Be⁺ + Cl + 2e⁻ channel of gas-phase BeCl electron ionization / r²SCAN-D4//ωB97X-D3(BJ) (remark: not checked against measurements) / thermochemical threshold energy at 0 K: 13.13 eV
reaction GeF₂(OH)₂(g) + e⁻ → GeF(OH)₂⁺(g) + F⁻(g) + e⁻ / B2GP-PLYP-D3(BJ)//ωB97X-D3(BJ) (remark: not checked against measurements) / thermochemical threshold energy at 0 K: 10.43 eV
the gas-phase dissociative ionization e⁻ + CaO → Ca + O⁺ + 2 e⁻ / CCSD(T)//ωB97X-D3(BJ) (remark: not checked against measurements) / thermochemical threshold energy at 0 K: 17.44 eV
gas-phase EI fragmentation pathway Al(NCO)₂ + e⁻ → [Al(NCO)]⁺ + NCO + 2e⁻ / ωB97M-V//ωB97X-D3(BJ) (remark: not checked against measurements) / thermochemical threshold energy at 0 K: 12.21 eV
gas-phase dissociative ionization e⁻ + GaMeCl2 → GaMeCl⁺ + Cl + 2 e⁻ / ωB97M-V//ωB97X-D3(BJ) (remark: not checked against measurements) / thermochemical threshold energy at 0 K: 11.33 eV
As⁺ + Br + 2e⁻ channel of gas-phase AsBr electron ionization / CCSD(T)//ωB97X-D3(BJ) (remark: not checked against measurements; an atom's spin-orbit lowering may be too small) / thermochemical threshold energy at 0 K: 12.25 eV
gas-phase EI fragmentation pathway MnBr(CO)₅ + e⁻ → Mn(CO)₅ + Br⁺ + 2e⁻ / PBE0-D3(BJ)//ωB97X-D3(BJ) (remark: not checked against measurements; the double hybrid and the other functionals disagree) / thermochemical threshold energy at 0 K: 14.41 eV
the gas-phase dissociative ionization e⁻ + RuFCl2 → RuCl2⁺ + F + 2 e⁻ / B2GP-PLYP-D3(BJ)//ωB97X-D3(BJ) (remark: not checked against measurements; an electronic state is unsure) / thermochemical threshold energy at 0 K: 12.88 eV
gas-phase ion-pair formation e⁻ + YEtCl2 → YEtCl⁺ (rearranged) + Cl⁻ + e⁻ / B2GP-PLYP-D3(BJ)//ωB97X-D3(BJ) (remark: not checked against measurements) / thermochemical threshold energy at 0 K: 7.76 eV
the gas-phase ion-pair formation e⁻ + BH2(SiMe3) → BH2⁻ + SiMe3⁺ + e⁻ / B2GP-PLYP-D3(BJ)//ωB97X-D3(BJ) (remark: not checked against measurements; a ground state's spin is unsure) / thermochemical threshold energy at 0 K: 9.64 eV
the gas-phase dissociative ionization e⁻ + RuBr2(CO) → RuBr2 + CO⁺ + 2 e⁻ / PBE0-D3(BJ)//ωB97X-D3(BJ) (remark: not checked against measurements) / thermochemical threshold energy at 0 K: 15.52 eV
gas-phase electron-impact dissociative ionization BF₂(OH₂) + e⁻ → H₂O⁺ + BF₂ + 2e⁻ / CCSD(T)//ωB97X-D3(BJ) (remark: not checked against measurements) / thermochemical threshold energy at 0 K: 12.72 eV
the gas-phase dissociative ionization e⁻ + Mo(CO)4(PH3) → Mo(CO)3(PH3) + CO⁺ + 2 e⁻ / ωB97M-V//ωB97X-D3(BJ) (remark: not checked against measurements) / thermochemical threshold energy at 0 K: 15.74 eV
the gas-phase dissociative ionization e⁻ + WF5(SH) → WF4(SH)⁺ + F + 2 e⁻ / ωB97M-V//ωB97X-D3(BJ) (remark: not checked against measurements) / thermochemical threshold energy at 0 K: 12.99 eV
gas-phase dissociative electron attachment e⁻ + Hacnac → CH3C(O)CHC(CH3)NH + CH3⁻, parent molecule: 4-methylamino-3-penten-2-one / ωB97M-V//ωB97X-D3(BJ) (remark: not checked against measurements) / thermochemical threshold energy at 0 K: 3.32 eV
gas-phase DEA reaction RhH₂Cl + e⁻ → RhHCl + H⁻ / CCSD(T)//ωB97X-D3(BJ) (remark: not checked against measurements; a species has a lower, rearranged form) / thermochemical threshold energy at 0 K: 2.09 eV
gas-phase dissociative electron attachment e⁻ + Ru(MeCp)(NH2) → Ru(MeCp)⁻ + NH2 / ωB97M-V//ωB97X-D3(BJ) (remark: not checked against measurements; a ground state's spin is unsure) / thermochemical threshold energy at 0 K: 3.58 eV
gas-phase dissociative electron attachment e⁻ + Ga(EtCp) → Ga⁻ + EtCp / ωB97M-V//ωB97X-D3(BJ) (remark: not checked against measurements; an atom's spin-orbit lowering may be too small) / thermochemical threshold energy at 0 K: 3.34 eV
gas-phase ion-pair formation e⁻ + TiCl(NMe2)2 → Ti(NMe2)2⁺ + Cl⁻ + e⁻ / PBE0-D3(BJ)//ωB97X-D3(BJ) (remark: not checked against measurements) / thermochemical threshold energy at 0 K: 7.27 eV
gas-phase dissociative electron attachment e⁻ + YCl2(SMe) → YCl2 + SMe⁻ / CCSD(T)//ωB97X-D3(BJ) (remark: not checked against measurements) / thermochemical threshold energy at 0 K: 1.97 eV
gas-phase ion-pair formation e⁻ + Mg(allyl)2 → Mg(allyl)⁺ + allyl⁻ + e⁻ / PBE0-D3(BJ)//ωB97X-D3(BJ) (remark: not checked against measurements) / thermochemical threshold energy at 0 K: 8.41 eV
gas-phase dissociative ionization e⁻ + SiH2(PMe3) → SiH2 + PMe3⁺ + 2 e⁻ / PBE0-D3(BJ)//ωB97X-D3(BJ) (remark: not checked against measurements) / thermochemical threshold energy at 0 K: 9.48 eV
dissociative electron capture by gaseous Ta(SiCl₃)Cl₄ to form the TaCl₄⁻ anion and neutral SiCl₃ / B2GP-PLYP-D3(BJ)//ωB97X-D3(BJ) (remark: not checked against measurements; a ground state's spin is unsure) / thermochemical threshold energy at 0 K: 0.46 eV
the gas-phase dissociative ionization e⁻ + SbH2(NMe2) → SbH2 + NMe2⁺ + 2 e⁻ / r²SCAN-D4//ωB97X-D3(BJ) (remark: not checked against measurements; a ground state's spin is unsure; the ion is taken intact, though it has a lower isomer) / thermochemical threshold energy at 0 K: 10.40 eV